DFT results

1. P2-sodium cobalt oxide in P6₃/mmc, No. 194, applied [11̄00]–[0001] shear of +1.5%: r2SCAN meta-GGA (remark: doubtful) electron effective mass m* 1.14 m0
2. rhombohedral Au₂CuSb₄ in R3̄m, No. 166: WC (remark: doubtful: it includes the strain energy of another functional's geometry) formation energy 0.11 eV/atom
3. Sr2S3 in P-1: optB88-vdW formation energy -1.87 eV/atom
4. orthorhombic Ti₃Ir₂NiIn₂Si in Amm2, No. 38, ordered Pm structure with 55% unlike-atom pairs: r2SCAN meta-GGA formation energy -0.66 eV/atom
5. tetragonal Mn₅Fe₄Rh in P4/mmm, No. 123: PET-OMat-S (machine-learned potential) elastic stiffness c44 117.1 GPa, Poisson's ratio (Hill) 0.340, longitudinal sound velocity vl (polycrystalline) 5.957 km s⁻¹, isotropic aggregate VS 2.931 km s⁻¹, Debye temperature from elastic wave velocities 432.4 K
6. scheelite-type hafnium germanate: vdW-DF-C09 (remark: doubtful: it includes the strain energy of another functional's geometry) formation energy -2.80 eV/atom
7. SnGeSeTe in Pmmm: DFT (PBEsol) (remark: without LO-TO splitting) highest-frequency Γ mode without LO–TO splitting 139 cm⁻¹
8. hexagonal Zr₃C in P6₃22, No. 182: DFT (PBEsol) B0 130 GPa
9. trigonal InGa₂Al₃N₆ in P3m1, No. 156, (0001) in-plane biaxial strain of -2.25%: PBE0@PBE computed E_gap 2.87 eV
10. TiNbInC in P-3m1: MACE-MPA-0 (machine-learned potential) elastic stiffness c44 69.26 GPa, Poisson's ratio (Hill) 0.279, longitudinal sound velocity vl (polycrystalline) 5.932 km s⁻¹, isotropic aggregate VS 3.282 km s⁻¹, Debye temperature from elastic wave velocities 434.2 K
11. Sc3CuPd in P2/m: PET-OMat-S (machine-learned potential) V/N 20.5 Å^3/atom
12. cubic Ni₄AgSe₈ in F4̄3m, No. 216: r2SCAN+rVV10 DOS within ~0.4 eV of EF 0.538 states/eV per atom
13. monoclinic In₂Al₄N₃Sb₃ in Cm, No. 8: DFT (PBEsol) computed E_gap 0.00 eV
14. monoclinic WCo₄Rh₄ in Cm, No. 8, (100) in-plane biaxial strain of +1%: DFT (PBEsol) DOS within ~0.2 eV of EF 1.338 states/eV per atom, electron spin polarization in an energy window around EF -31.84 %, maximum site-projected spin moment 1.423 μB, average in-plane normal stress (+ tensile, − compressive) 4.845 GPa
15. tetragonal Mg₂SnTe₄ in I4̄2m, No. 121: DFT (PBEsol) hole effective mass (harmonic mean over directions) 0.491 m0, polycrystalline shear modulus in the Voigt-Reuss-Hill approximation 9.21 GPa, Young's modulus (Voigt–Reuss–Hill average) 23.91 GPa, elastic stiffness c11 26.48 GPa, elastic stiffness c12 10.89 GPa
16. TiCr5Ga2 in P-4m2, -1.5% uniaxial strain along [100]: r2SCAN meta-GGA (remark: doubtful) uniaxial tensile stress (negative in compression) -2.825 GPa
17. rhombohedral BaAl₂HfO₆ in R3̄, No. 148: LC-ωPBE V/N 14.2 Å^3/atom
18. cubic iron in Fm3̄m, No. 225, applied [001]–[110] shear of +2.4%: DFT (PBEsol) average nearest-neighbor distance ⟨dNN⟩ 2.386 Å, minimum distance from Fe to its nearest neighbors 2.386 Å, largest Fe–ligand distance in the first coordination shell 2.427 Å
19. monoclinic Zn₄SnGeO₈ in C2/m, No. 12: SevenNet-l3i5+D3(BJ) (machine-learned potential) (remark: without LO-TO splitting) highest-frequency Γ mode without LO–TO splitting 639 cm⁻¹
20. tetragonal Ti₂RuRh₅ in I4/mmm, No. 139: BEEF-vdW DOS within ~0.2 eV of EF 1.084 states/eV per atom
21. cubic YAuPd₄ in F4̄3m, No. 216: HSE06 hybrid DFT computed E_gap 0.00 eV
22. tetragonal Hf₂MoCo₆Al₃ in P4/mmm, No. 123, lattice parameters set to Ti₂MoCo₆Al₃ values: DFT (PBEsol) average nearest-neighbor distance ⟨dNN⟩ 2.458 Å, ⟨d⟩ from the Hf site to its 8 NNs 2.593 Å
23. tetragonal carbon dioxide in P4₂/mnm, No. 136: rev-vdW-DF2 electron effective mass m* 0.73 m0
24. cubic Rb₃CoH₆ in Fm3̄m, No. 225: SevenNet-l3i5 (machine-learned potential) formation energy -0.14 eV/atom